According to r2SCAN, a neutral N vacancy (next to 5 Mo and 1 V) in Ti2VMo5N4 [Pmm2] (24-atom cell) has a mean radial displacement of the defect's first coordination shell (positive outward) of -0.106 Å and a maximum change in position of a host atom of 0.400 Å.

At the PBEsol level, InAl4As3Sb2 [Cm] shows a longitudinal wave velocity of the polycrystalline aggregate of 4.854 km/s, a shear sound speed (polycrystalline) of 2.704 km/s and a Debye temperature from elastic wave velocities of 302.0 K.

At the r2SCAN+rVV10 level, V18CuNi2P3 [P3] shows an electronic DOS in a window of about ±0.4 eV centered on the Fermi energy of 1.034 states/eV per atom.

According to rev-vdW-DF2, a neutral hafnium self-interstitial (Hf(i)) in Hf2Mo2C3 [P-1, No. 2] (35-atom supercell) has an electronic DOS in a window of about ±0.4 eV centered on the Fermi energy of 0.393 states/eV per atom.

According to HISS, the (101) surface of WNi4 [I4/m] (9.0 Å film) has an electronic DOS in a window of about ±0.2 eV centered on the Fermi energy of 0.449 states/eV per atom.

At the PBEsol level, a neutral Sr vacancy (10-fold site) in Sr2B2S5 [P1] (36-atom cell, from the pure elements) shows an E_f of 7.05 eV.

According to optPBE-vdW, a tin-for-aluminum substitution (Sn(Al)) in Mo5RuAgAl [Pmm2, No. 25] (substituted fraction x = 1/4) (remark: doubtful: it includes the strain energy of another functional's geometry) has a substitutional energy of 1.31 eV.

According to PET-OMAD-S (machine-learned potential), a neutral selenium self-interstitial (Se(i)) in TaW3SSe7 [Pm, No. 6] (relative to the pure elements, supercell of 24 atoms) (remark: doubtful: it includes the strain energy of another functional's geometry) has an E_f of 2.44 eV.

According to r2SCAN, niobium oxide arsenate(100) [P4/n, No. 85] (16.5 Å slab) has a calculated lowest direct bandgap of 2.872 eV.

At the r2SCAN level, a nanosheet of platinum diselenide shows an electron affinity (EA) of 4.36 eV.

According to rVV10, an arsenic-for-sulfur substitution (As(S)) (site 2 of 4) in HfTiS2Se2 [P3m1, No. 156] (substituted fraction x = 1/12) has an electronic DOS in a window of about ±0.4 eV centered on the Fermi energy of 0.331 states/eV per atom.

According to r2SCAN+SOC, MgAu3Zn4(010) [C2/m, No. 12] (9.1 Å slab) has an electron work function of 4.21 eV.

According to CAM-B3LYP, InSiTe3 [P-31m] has a calculated largest energy gap near the Fermi level of 3.558 eV and a calculated E_LUMO − E_HOMO of 3.558 eV.

At the PBEsol level, Li8ZnCdN4 [P2/m, No. 10] shows a polycrystalline Poisson's ratio ν (Hill average) of 0.233, a longitudinal wave velocity of the polycrystalline aggregate of 6.231 km/s, a shear sound speed (polycrystalline) of 3.676 km/s and a Debye temperature from elastic wave velocities of 552.9 K.

According to HSE06+D3, HfZrSSe3 [Cm] has a mean atomic volume of 25.1 Å³ per atom.

At the GAM level, a scandium-for-titanium substitution (Sc(Ti)) in TiRuPtAl [P4mm, No. 99] (substituted fraction x = 1/8) shows an electronic DOS in a window of about ±0.4 eV centered on the Fermi energy of 0.561 states/eV per atom.

According to r2SCAN, BaCaTe4(100) [P4/nbm, No. 125] (3.4 Å slab) has a calculated lowest direct bandgap of 1.060 eV.

At the HISS level, a strontium-for-calcium substitution (Sr(Ca)) in CaTi2O4 [Cmcm, No. 63] (substituted fraction x = 1/6) shows an electronic DOS in a window of about ±0.4 eV centered on the Fermi energy of 0.061 states/eV per atom.

At the HSEsol level, an iodine-for-tellurium substitution (I(Te)) in SnMoSe3Te [P3m1, No. 156] (substituted fraction x = 1/4) shows an electronic DOS in a window of about ±0.4 eV centered on the Fermi energy of 0.232 states/eV per atom.

At the r2SCAN level, a cobalt-for-nickel substitution (Co(Ni)) (site 1 of 4) in ScMn3Ni8 [P3m1, No. 156] (substituted fraction x = 1/24) shows a unit-cell parameter a of 4.727 Å, a c of 7.674 Å, a mean dopant-site bond length (CN = 6) of 2.331 Å and a per-atom volume change ΔV/V0 of 0.038 %.

According to MS1, Pd3Ni(100) [I4/mmm, No. 139] (5.7 Å slab) has a magnetic moment of 0.50 μB per atom.

According to r2SCAN, Zr2CrIr2CuAl2 [P-4m2, No. 115] has a unit-cell parameter a of 4.369 Å and a c of 6.601 Å.

According to BLYP, a neutral rubidium-on-silver antisite (Rb(Ag)) in Cs3RbAg2P2 [Pm, No. 6] (relative to the pure elements, supercell of 32 atoms) (remark: doubtful: it includes the strain energy of another functional's geometry) has an E_f of 2.03 eV.

According to PBEsol+U, a gadolinium-for-indium substitution (Gd(In)) in fluorite-type AuIn2 (substituted fraction x = 1/16) (remark: doubtful) has an electronic DOS in a window of about ±0.4 eV centered on the Fermi energy of 0.362 states/eV per atom.